Simulation summary

HISS run on cubic AlCu4Zr (F-43m, cubic), substitutional cadmium impurity at the aluminum site, 25% Cd substitution finished: density of states within about 0.4 eV of the Fermi level = 0.357 states/eV per atom
LDA run on tetragonal Al5RhY (P4/mmm, tetragonal), neutral aluminum on the yttrium site, 56-site supercell finished: density of states within about 0.4 eV of the Fermi level = 0.301 states/eV per atom
PBEsol run on tetragonal Pt5ScSi (P4/mmm, tetragonal) finished: density of states within about 0.4 eV of the Fermi level = 0.368 states/eV per atom
LDA run on tetragonal Mg3Ge2 (P4_32_12, tetragonal) finished: density of states within about 0.4 eV of the Fermi level = 0.311 states/eV per atom
HSE06 run on famatinite-type Cu3SbSe4, substitutional gallium impurity at the antimony site, 1 of 4 replaced finished: density of states within about 0.4 eV of the Fermi level = 0.278 states/eV per atom
HSE06 run on tetragonal NiSc2Mg (P4/mmm, tetragonal) finished: density of states within about 0.4 eV of the Fermi level = 0.530 states/eV per atom
SG4 run on trigonal Ni3RhSe8 (P-3m1, trigonal) finished: density of states within about 0.4 eV of the Fermi level = 0.437 states/eV per atom
HSE06 run on orthorhombic RhMg4Ca (Pmma, orthorhombic), neutral magnesium on the rhodium site, 24-site supercell finished: density of states within about 0.4 eV of the Fermi level = 0.460 states/eV per atom